DFT results

Q: What does r2SCAN+rVV10 give for cesium praseodymium actinium sulfide (Cs4PrAc3S8) (R-3m)?
A: The formation energy per atom is -2.17 eV atom⁻¹.

Q: What does r2SCAN+rVV10 give for GaGeSbSe (P3m1)?
A: The formation energy per atom is -0.27 eV atom⁻¹.

Task: estimate the DFT (r2SCAN) result for calcium rhodium hydride (Ca3Rh2H12) (P-3m1).
Answer: formation energy per atom -0.59 eV atom⁻¹

Task: estimate the DFT (r2SCAN) result for FePd5Au6 intermetallic (Immm).
Answer: formation energy per atom -0.09 eV atom⁻¹

Q: What does DFT (r2SCAN) give for Ni5Zn2Sn intermetallic (I4/mmm)?
A: The formation energy per atom is -0.17 eV atom⁻¹.

Q: What does DFT (r2SCAN) give for Cr2IrPt intermetallic (Pmm2)?
A: The formation energy per atom is -0.30 eV atom⁻¹.

Task: estimate the DFT (r2SCAN) result for BaAl4As2O12 (I4/m).
Answer: formation energy per atom -2.68 eV atom⁻¹

Q: What does DFT (r2SCAN) give for Ba4ScRe2O12 (R-3m)?
A: The formation energy per atom is -2.80 eV atom⁻¹.

Q: What does DFT (r2SCAN) give for lanthanum palladium germanide (La4PdGe2) (I-42d)?
A: The formation energy per atom is -0.84 eV atom⁻¹.

Q: What does r2SCAN+rVV10 give for BaGeTe3 (C2/m)?
A: The formation energy per atom is -0.83 eV atom⁻¹.

Q: What does DFT (r2SCAN) give for NiCu6Zn12 intermetallic (R-3)?
A: The formation energy per atom is -0.11 eV atom⁻¹.

Task: estimate the r2SCAN+U result for cobalt chromium ruthenium oxide (CoCrRuO6) (P42nm).
Answer: formation energy per atom -1.45 eV atom⁻¹

Task: estimate the DFT (r2SCAN) result for RbPt(PO4)2 (P-3).
Answer: formation energy per atom -1.79 eV atom⁻¹

Q: What does DFT (r2SCAN) give for calcium beryllium oxide (Ca12Be17O29) (F-43m)?
A: The formation energy per atom is -3.06 eV atom⁻¹.

Q: What does r2SCAN+rVV10 give for manganese molybdenum selenide (MnMoSe4) (P-6m2)?
A: The formation energy per atom is -0.64 eV atom⁻¹.

Q: What does r2SCAN+rVV10 give for AuGaCl5 (C2/c)?
A: The formation energy per atom is -0.93 eV atom⁻¹.